Computed values

When the initial uptake of RuO4 after the inhibitor C6H6 (100 Pa; a layer with a one-molecule gap in each cell wherever it stays) on bare Ru(0001) versus methylated amorphous SiO2 (a model of SiOCH), with 2.8 Si-CH3 and 1.4 OH per nm² (precursor at 10 Pa) is calculated with transition-state theory on r2SCAN+rVV10 (no better than guessing on published processes) (remark: this method missed its lab check on sticking probabilities; first steps on ideal surfaces, not a film's selectivity; one patch of a glass that a learned potential made; the slab may have a lower form; this approach missed its lab check on selectivity; uptake on Ru(0001) may be too high; uptake on SiOCH may be too low), the log10[uptake rate on Ru(0001) / uptake rate on SiOCH] at 150 °C is 13.2 and the log10[uptake rate on Ru(0001) / uptake rate on SiOCH] at 250 °C is 11.5.